DFT results

With HSE06 on r2SCAN geometries, we obtain for an O atom (bonded to 1 In, 1 Ga and 2 Zn; 3.40 Å from the defect) at interstitial H (charge +1; as a hydroxyl; nearest metals Zn at 2.3 Å, Zn at 2.3 Å, Zn at 2.6 Å, Zn at 2.6 Å and In at 2.8 Å) in amorphous InGaZnO4 (remark: such values missed their lab check; a learned potential made the glass) a ¹⁷O quadrupole coupling C_Q (eQV_zz/h) of 2.00 MHz.